{"compound": "PtCo4Ni3 intermetallic", "space_group": "Pmm2", "system": "(010) in-plane biaxial strain of -2%", "method": "EAM (force field)", "E(ε) − E(0) [meV per atom]": 4.955, "average in-plane normal stress (+ tensile, − compressive) [GPa]": -3.670}
{"compound": "Rb2GeBr2I2", "space_group": "I4/mmm", "system": "-2% biaxial strain in the (001) plane", "method": "PET-OMat-S (machine-learned potential)", "E(ε) − E(0) [meV per atom]": 4.155, "average in-plane normal stress (+ tensile, − compressive) [GPa]": -0.846}
{"compound": "Nb3GeO6", "space_group": "P6_322", "system": "(0001) in-plane biaxial strain of +1.6%", "method": "SevenNet-l3i5 (machine-learned potential)", "E(ε) − E(0) [meV per atom]": 6.207, "average in-plane normal stress (+ tensile, − compressive) [GPa]": 4.578}
{"compound": "Mg3Cd4S2Se5", "space_group": "R3m", "system": "(11-20) in-plane biaxial strain of +1.2%", "method": "DFT-r2SCAN", "E(ε) − E(0) [meV per atom]": 2.246, "average in-plane normal stress (+ tensile, − compressive) [GPa]": 1.444}
{"compound": "L12 Pd3Sn", "space_group": "Pm-3m", "system": "-3% biaxial strain in the (001) plane", "method": "DFT-r2SCAN", "E(ε) − E(0) [meV per atom]": 21.68, "average in-plane normal stress (+ tensile, − compressive) [GPa]": -7.798}
{"compound": "Ba2RuFeO6 (barium ruthenium iron oxide)", "space_group": "Fm-3m", "system": "uniaxial strain ε = +1.5% along [111]", "method": "PET-OMat-S (machine-learned potential)", "E(ε) − E(0) [meV per atom]": 2.151, "axial stress under uniaxial loading (tensile positive) [GPa]": 3.399}
{"compound": "PbFI", "system": "sheet, +1% uniaxial strain in its plane, at right angles to a shortest lattice vector", "method": "DFT-PBEsol", "E(ε) − E(0) [meV per atom]": 0.315, "in-plane uniaxial stress (+ tensile, − compressive) [N/m]": 0.443}
{"compound": "ullmannite-type BiIrSe", "system": "uniaxial strain ε = +0.8% along [111]", "method": "SevenNet-l3i5 (machine-learned potential)", "E(ε) − E(0) [meV per atom]": 0.431, "axial stress under uniaxial loading (tensile positive) [GPa]": 0.800}
{"compound": "LiH3O2", "space_group": "C2/m", "system": "(001) in-plane biaxial strain of -0.75%", "method": "r²SCAN+D3(BJ)", "E(ε) − E(0) [meV per atom]": 0.414, "average in-plane normal stress (+ tensile, − compressive) [GPa]": -0.545}
{"compound": "Cs2InF5 (cesium indium fluoride)", "space_group": "P4/mmm", "system": "(001) in-plane biaxial strain of +1.5%", "method": "SevenNet-0 (machine-learned potential)", "E(ε) − E(0) [meV per atom]": 0.995, "average in-plane normal stress (+ tensile, − compressive) [GPa]": 0.417}
{"compound": "La2LiO3H", "space_group": "Immm", "system": "strained +3% in shear between [100] and [010]", "method": "PET-OMat-S (machine-learned potential)", "E(ε) − E(0) [meV per atom]": 1.772, "shearing stress [GPa]": 1.543}
{"compound": "Ba2CoAuN", "space_group": "P4/mmm", "system": "+1% biaxial strain in the (001) plane", "method": "PET-OMat-S (machine-learned potential)", "E(ε) − E(0) [meV per atom]": 1.912, "average in-plane normal stress (+ tensile, − compressive) [GPa]": 1.237}
{"compound": "Sn2TiS3Se3", "space_group": "R3", "system": "uniaxial strain ε = +1% along [11-20]", "method": "rev-vdW-DF2", "E(ε) − E(0) [meV per atom]": 0.582, "axial stress under uniaxial loading (tensile positive) [GPa]": 0.827}
{"compound": "ordered RbTe0.5Se0.5S2", "space_group": "P1", "system": "uniaxial strain ε = +2.4% along [001]", "method": "DFT-PBEsol", "E(ε) − E(0) [meV per atom]": 0.603, "axial stress under uniaxial loading (tensile positive) [GPa]": 0.254}
{"compound": "β-SnSe", "space_group": "Cmcm", "system": "(001) in-plane biaxial strain of +1.5%", "method": "rVV10", "E(ε) − E(0) [meV per atom]": 2.191, "average in-plane normal stress (+ tensile, − compressive) [GPa]": 0.808}
{"compound": "ZrTe5 (zirconium telluride)", "space_group": "Cmcm", "system": "uniaxial strain ε = +1.5% along [001]", "method": "DFT (LDA)", "E(ε) − E(0) [meV per atom]": 1.304, "axial stress under uniaxial loading (tensile positive) [GPa]": 0.769}
{"compound": "C3H5N9", "space_group": "P-1", "system": "(001) in-plane biaxial strain of +1%", "method": "PET-OMat-S+D3(BJ) (machine-learned potential)", "E(ε) − E(0) [meV per atom]": 0.367, "average in-plane normal stress (+ tensile, − compressive) [GPa]": 0.434}
{"compound": "CaH2", "space_group": "Fm-3m", "system": "-1% biaxial strain in the (001) plane", "method": "DFT (LDA)", "E(ε) − E(0) [meV per atom]": 1.024, "average in-plane normal stress (+ tensile, − compressive) [GPa]": -1.143}
{"compound": "KAlO2 (potassium aluminum oxide)", "space_group": "Pbca", "system": "(001) in-plane biaxial strain of -0.8%", "method": "DFT (LDA)", "E(ε) − E(0) [meV per atom]": 0.535, "average in-plane normal stress (+ tensile, − compressive) [GPa]": -0.834}
{"compound": "Ba2LaTaO6 (barium lanthanum tantalum oxide)", "space_group": "R-3", "system": "uniaxial strain ε = -0.75% along [1-100]", "method": "MACE-MPA-0 (machine-learned potential)", "E(ε) − E(0) [meV per atom]": -0.569, "axial stress under uniaxial loading (tensile positive) [GPa]": 0.038}
{"compound": "ordered Cd0.2Zn0.8O", "space_group": "I4/mmm", "system": "(001) in-plane biaxial strain of -2%", "method": "DFT-r2SCAN", "E(ε) − E(0) [meV per atom]": 6.729, "average in-plane normal stress (+ tensile, − compressive) [GPa]": -5.312}
{"compound": "Ta7W intermetallic", "space_group": "Cmmm", "system": "uniaxial strain ε = +1% along [100]", "method": "EAM (force field)", "E(ε) − E(0) [meV per atom]": 0.843, "axial stress under uniaxial loading (tensile positive) [GPa]": 1.537}
{"compound": "LaYFe2CGe2", "space_group": "Cm", "system": "+1% uniaxial strain along [100]", "method": "PET-OMat-S (machine-learned potential)", "E(ε) − E(0) [meV per atom]": 1.026, "axial stress under uniaxial loading (tensile positive) [GPa]": 1.901}
{"compound": "Pt2PdFe9", "space_group": "P4/mmm", "system": "-1% uniaxial strain along [001]", "method": "EAM (force field)", "E(ε) − E(0) [meV per atom]": 0.006, "axial stress under uniaxial loading (tensile positive) [GPa]": 0.017}
{"compound": "Ti3Se5 (titanium selenide)", "space_group": "C2/c", "system": "uniaxial ε_[010] = +3.6%, ε_⊥ = 0", "method": "PET-OMat-S (machine-learned potential)", "E(ε) − E(0) [meV per atom]": 9.221, "axial stress under uniaxial loading (tensile positive) [GPa]": 3.856}
{"compound": "Ta2O5 (tantalum oxide)", "space_group": "C2/m", "system": "uniaxial strain ε = -1.2% along [100]", "method": "DFT-r2SCAN", "E(ε) − E(0) [meV per atom]": 0.609, "axial stress under uniaxial loading (tensile positive) [GPa]": -0.378}
{"compound": "GaIn5As3Sb3", "space_group": "Pmm2", "system": "(100) in-plane biaxial strain of +1.5%", "method": "DFT-PBEsol", "E(ε) − E(0) [meV per atom]": 4.053, "average in-plane normal stress (+ tensile, − compressive) [GPa]": 1.427}
{"compound": "Ti4WCu3 intermetallic", "space_group": "P4/mmm", "system": "(100) in-plane biaxial strain of -1.5%", "method": "EAM (force field)", "E(ε) − E(0) [meV per atom]": 2.581, "average in-plane normal stress (+ tensile, − compressive) [GPa]": -1.788}
{"compound": "C8H8BrNO2", "space_group": "P2_1", "system": "strained +2.25% in shear between [100] and [010]", "method": "r²SCAN+D3(BJ)", "E(ε) − E(0) [meV per atom]": 0.100, "shearing stress [GPa]": 0.125}
{"compound": "SrWO4", "space_group": "P2/c", "system": "+1.5% uniaxial strain along [001]", "method": "MACE-MPA-0+D3(BJ) (machine-learned potential)", "E(ε) − E(0) [meV per atom]": 1.219, "axial stress under uniaxial loading (tensile positive) [GPa]": 1.843}
{"compound": "TiCoCu intermetallic", "space_group": "I4mm", "system": "(001) in-plane biaxial strain of +1.6%", "method": "MACE-MPA-0 (machine-learned potential)", "E(ε) − E(0) [meV per atom]": 5.938, "average in-plane normal stress (+ tensile, − compressive) [GPa]": 4.531}
{"compound": "La2WO6 (lanthanum tungsten oxide)", "space_group": "Pmn2_1", "system": "-2.25% (001) biaxial strain, out-of-plane dimension fixed", "method": "MACE-MPA-0 (machine-learned potential)", "E(ε) − E(0) [meV per atom]": 14.16, "average in-plane normal stress (+ tensile, − compressive) [GPa]": -6.815}